Computed values

With WC, we obtain for the point defect Ga$_{Si}$ (site 1 of 3) in orthorhombic BaSi$_{2}$ (1 of 16 replaced) (remark: doubtful) a net spin moment of the cell of 0.477 μB and a largest spin moment on one atom of 0.098 μB. Calculations on Ti2N2S (Cmc21) with PBE yield a volume of 18.5 Å³ per atom. Calculations on InGaAlAs3 (P3m1) with r2SCANh yield a theoretical widest gap near the Fermi level of 1.127 eV and a theoretical gap between filled and empty levels of 1.127 eV. Calculations on a (11$\bar{2}$0)-oriented F$_{4}$KY surface (#166) (d$_{slab}$ = 4.0 Å) with PBEsol yield an electron affinity of 1.20 eV. Calculations on BaPbS$_{4}$Sn$_{2}$ (#12) with PBE0@PBE yield a theoretical band gap of 1.81 eV. Calculations on Ga3AsP2O12 (C2) with LDA (remark: doubtful) yield a hole mass (harmonic mean over directions) of 3.501 m_e. With PBE+D3, we obtain for a (11$\bar{2}$0)-oriented As$_{2}$In$_{3}$Sb surface (#156) (d$_{slab}$ = 6.6 Å) an ionization potential of 4.70 eV. With r2SCAN, we obtain for the neutral point defect V$_{Ru}$ in C$_{2}$Ru (#59) (24-atom supercell) a density of states within about 0.4 eV of the Fermi level of 0.508 states/eV per atom. Calculations on the (010) surface of ScTaO4 (C2/c) (10.8 Å film) with r2SCAN yield a theoretical band gap of 4.16 eV. Calculations on a (111)-oriented L12 Ni$_{3}$Pt surface (d$_{slab}$ = 4.2 Å) with PBE yield a mean distance to the nearest neighbour of 2.515 Å, a distance between the film's outermost nuclei of 2.123 Å and a shortest distance between two atoms of 2.494 Å. Calculations on the neutral point defect H$_{i}$ in AlBNP (#156) (36-atom supercell) with mBJ (remark: doubtful: the moment doesn't fit the electron count, so bands are partly filled on this k-mesh) yield a theoretical widest gap near the Fermi level of 1.224 eV and a theoretical gap between filled and empty levels of 0.000 eV. With PBE, we obtain for a (010)-oriented CGe$_{2}$Si$_{2}$Sn surface (#44) (d$_{slab}$ = 3.9 Å) a work function of 4.40 eV.